First-principles data

1. δ-molybdenum mononitride (P63mc, #186), (0001) biaxial strain, ε = -3.6%: SevenNet-l3i5 (machine-learned potential) strain energy per atom 42.95 meV atom⁻¹, mean in-plane normal stress in the tension-positive convention -21.26 GPa
2. trigonal lanthanum lutetium oxide (P3m1, #156), under uniaxial strain of +1.6% in the [0001] direction, other dimensions fixed: PBE strain energy per atom 1.392 meV atom⁻¹, tension-positive uniaxial stress 2.152 GPa
3. germanium monoselenide, 2D sheet, strained +3% along both in-plane axes: PBE strain energy per atom 10.92 meV atom⁻¹, avg. in-plane σ_2D (tension > 0) 1.237 N/m
4. monoclinic InCu2ScO4 (C2/m, #12), ε_[001] = +1%, uniaxial: PBEsol strain energy per atom 0.474 meV atom⁻¹, tension-positive uniaxial stress 1.336 GPa